Simulation summary

crystal  symmetry  case  theory  density of states within about 0.2 eV of the Fermi level [states/eV per atom]  energy relative to the unstrained cell [meV/atom]  mean in-plane stress, positive in tension [GPa]
MgAuSb  F-43m, cubic  biaxial ε∥ = +1%, (001) plane  hybrid DFT (HSE06)  0.101  1.221  0.870